DFT results

r2SCAN predicts that a Zn atom (neighbours O at 1.95, 1.98 and 1.99 Å; nearest metal Zn at 2.65 Å; 2.04 Å from the defect) at an O vacancy holding one H (charge 0; as H on metal; the missing O was bonded to 1 In and 3 Zn; nearest metals Zn at 2.0 Å, Zn at 2.2 Å, Zn at 2.3 Å, In at 2.4 Å and Zn at 2.7 Å) in amorphous In-Zn-O with In:Zn = 1:2 (remark: a learned potential made the glass; it may ionize in a larger cell; this form is never the stable one in HSE06) has a net s spin on the atom (in its PAW sphere) of 0.052 electrons, a net p spin on the atom (in its PAW sphere) of 0.053 electrons and a net d spin on the atom (in its PAW sphere) of 0.011 electrons.

transition-state theory on HSE06-D3(BJ)//r2SCAN+rVV10 predicts that the reaction Si2H6(g) → Si2H5* + H* (dissociative adsorption) at the two atoms of one dimer (bare Si and bare Si) on bare Si0.5Ge0.5(001)-2×1 surface (surface supercell of 2.46 nm²) (remark: r2SCAN+rVV10 missed its lab check on barriers; one random arrangement of the alloy) has a log10 of the rate constant of crossing the barrier in s⁻¹ (from the adsorbed state, 1000 °C) of 10.7.

HSE06 ΔSCF on r2SCAN geometries gives an O atom (neighbours Zn at 2.09 Å (which has 4 O), In at 2.16 Å (5 O), In at 2.17 Å (6 O), In at 2.22 Å (5 O); 2.58 Å from the defect) at an O vacancy holding one H (charge +1; as H on metal; the missing O was bonded to 3 In and 1 Zn; nearest metals In at 2.1 Å, In at 2.3 Å, Zn at 2.4 Å, In at 2.7 Å and Zn at 3.1 Å) in amorphous mixed oxide of indium, gallium and zinc in the atomic proportions 4:2:3 (remark: not checked against measurements; a learned potential made the glass; without the cell's charged background, about 0.2 eV higher per unit of positive charge) a core-level O 1s binding-energy shift (relative to its element's mean in the defect-free film) of -0.17 eV.

ωB97X-D3(BJ) gives gaseous Ta(NtBu)Br⁺ (doublet, cation of: bromo(tert-butylimido)tantalum) a Ta-N distance of 1.711 Å, a Ta-Br distance of 2.361 Å and a Br-Ta-N angle of 105 degrees.